First-principles data

dissociation step *Co(CO)3(NO) → *Co(CO)2(NO) + *CO on the (0001) facet of Co by harmonic transition-state theory on rev-vdW-DF2 (remark: this method missed its lab check on barriers; a ligand is bound by another atom than usual; it probably has a faster way to split; no saddle, as the path falls straight to the products) → lg(k_fwd/s⁻¹) at 200 °C 10.5, lg(k_fwd/s⁻¹) at 300 °C 10.8, lg(k_fwd/s⁻¹) at 400 °C 11.0
aqueous cleavage of the Si-H bond of Si(OSiH3)(SiH3)(OH)-H (a cluster model of silicon with oxygen) by OH⁻, microsolvated by 3 extra waters, 1 mol/L etchant, associative route by ωB97M-V/SMD//B3LYP-D4 (remark: this method missed its lab check) → E_elec(PC) rel. to isolated reactants -149.0 kJ/mol
polar orthorhombic HfO2 (space group 29) with cation-site Sc at 6.25% and compensating O vacancies on 1.56% of the O sublattice, (001) film, in-plane biaxial strain -2%, a single quasi-random Hf30Sc2O63 configuration by r2SCAN+rVV10 → mean qB(Sc) 2.11 e, mean qB(Hf) 2.72 e, mean qB(O) -1.36 e
dissociative electron ionisation of an isolated ReBr3 molecule giving neutral ReBr2, Br⁺ and 2 outgoing electrons by ωB97M-V//ωB97X-D3(BJ) (remark: not checked against measurements) → thermochemical threshold at 0 K 14.37 eV
isolated slab with 8 metal-atom layers built from bulk ferroelectric Pca21 ZrO2 in the (101) orientation, polar axis c, with 1 × (3 O replaced by 2 N) on each face per 37 Å² cell, faces named by its polarization as cut by r2SCAN on r2SCAN+rVV10 geometries (remark: not checked against measurements) → parent bulk phase energy with the monoclinic (P21/c) bulk set to zero 50.0 meV per cation
InGaZnO4 in a low-density amorphous state at 5.53 g/cm³, Ga atom (bonded to 4 O at 1.82 to 1.85 Å), quenched structure 3, no defects by HSE06 on r2SCAN geometries (remark: such values missed their lab check; a learned potential made the glass) → NQCC C_Q for Ga-71 12.1 MHz
the reaction Ru(CH2CHCHCH2)(PhEt)* + O* → Ru(cyclo[C(CHCH3)CHCHCHCHCH])(CH2CHCHCH2)* + OH* on Ru(0001), PhEt: ethylbenzene by optB88-vdW//rev-vdW-DF2 (remark: this method puts whole depositions too far uphill) → energy change of the surface reaction, each species adsorbed on its own -0.37 eV
isolated neutral Ca–Zn atom pair, lowest state found, head-on (180° c.m. scattering), c.m. energies by scalar-relativistic Hartree-Fock (remark: not checked against measurements) → internuclear separation at closest approach for E = 1 eV 2.720 angstrom, internuclear separation at closest approach for E = 3 eV 2.177 angstrom, internuclear separation at closest approach for E = 10 eV 1.678 angstrom, internuclear separation at closest approach for E = 30 eV 1.299 angstrom, internuclear separation at closest approach for E = 100 eV 0.976 angstrom, internuclear separation at closest approach for E = 300 eV 0.723 angstrom
α-Al2O3 (R-3c), Hf_Al center, charge 0, spin 1/2, about C3 symmetry, nucleus: O with 4 Al at 1.86 to 1.98 Å, 3.3 Å from the atom with the most spin, mean of 3 alike by HSE06 hybrid DFT → ¹⁷O A-tensor eigenvalue of smallest magnitude -19.8 MHz, ¹⁷O HFC principal value Aii (second largest in magnitude) -19.9 MHz, ¹⁷O HFC principal value Aii (greatest in magnitude) -25.4 MHz, A_iso^core(¹⁷O) 0.93 MHz
TiO2 (anatase, (101) surface, no adsorbates), ordered monolayer of the amine C12H27N (R-NH2 → RNH2*, R = dodecyl), 3.45 molecules/nm², 2 per cell by BEEF-vdW on rev-vdW-DF2 geometries (remark: this kind of calculation missed its lab check; such changes were mostly too negative) → vacuum level shift ΔE_vac on coating, excluding band bending -2.25 eV
an isolated pair of neutral H and Mn atoms, lowest electronic state found, relative to the separate atoms by scalar-relativistic r2SCAN (remark: not checked against measurements) → two-body interaction energy at 1.2 Å separation -0.276 eV, two-body interaction energy at 1.3 Å separation -1.091 eV
F-covered SiO2(0001) (α-quartz, 9.7 F/nm²), etch step (*O)2SiF2 + CF2(g) → (*O)SiF2-CF2-*O (CF2 inserting into the Si-O back bond), 1.44 nm² slab model by rev-vdW-DF2//r2SCAN+rVV10 (remark: not checked against measurements) → adsorption energy E_ads before reaction (negative = exothermic) -0.19 eV, reaction energy from separated reactants to product -0.60 eV
Ti (P63/mmc), tensile axis ∥ [2-1-10], all other σij = 0 by GGA-PBEsol (remark: the same calculation in r2SCAN missed its lab check; in r2SCAN the structure is unstable, or nearly so, even before it's strained; sensitive to the electronic smearing; earlier instabilities weren't tested) → ideal strength in tension (first peak of the true stress vs. strain curve) 3.51 GPa
gaseous AsH(OMe), name: hydrido(methoxo)arsenic by ωB97X-D3(BJ) → q_Hirshfeld(As) 0.17 e, q_Hirshfeld(terminal H on central As) -0.03 e, q_Hirshfeld(OMe) -0.14 e, Hirshfeld atomic spin population of arsenic 0.83, spin population (Hirshfeld) of the terminal hydrogen attached to the central arsenic 0.03, Hirshfeld ρ_spin(OCH₃) 0.14
gaseous RhCp(NH3), name: ammine(cyclopentadienyl)rhodium by B2GP-PLYP-D3(BJ)//ωB97X-D3(BJ) (remark: not checked against measurements; the ion is at best metastable; a dipole-bound anion wouldn't show in this basis) → electron affinity (adiabatic, anion rearranged) 0.15 eV
gaseous Pt(CO), name: carbonylplatinum by r2SCAN-D4//ωB97X-D3(BJ) (remark: not checked against measurements) → vertical IE 9.43 eV, vertical electron affinity 1.21 eV, adiabatic electron affinity Eea 1.28 eV, anion VDE 1.28 eV